r²SCAN run on Ni3Cu2 in R-3m, rhombohedral finished: mean Bader charge on nickel atoms = -0.02 e, mean Bader charge on copper atoms = 0.03 e
r²SCAN run on SmCuGa3 in I4mm, tetragonal finished: mean Bader charge on samarium atoms = 1.51 e, mean Bader charge on copper atoms = -0.62 e, mean Bader charge on gallium atoms = -0.30 e
r²SCAN run on Cr2RhTe4 in Fdd2, orthorhombic finished: mean Bader charge on chromium atoms = 0.96 e, mean Bader charge on rhodium atoms = -0.11 e, mean Bader charge on tellurium atoms = -0.45 e
r²SCAN run on La4Ga2O in I4/mmm finished: mean Bader charge on lanthanum atoms = 1.30 e, mean Bader charge on gallium atoms = -1.88 e, mean Bader charge on oxygen atoms = -1.44 e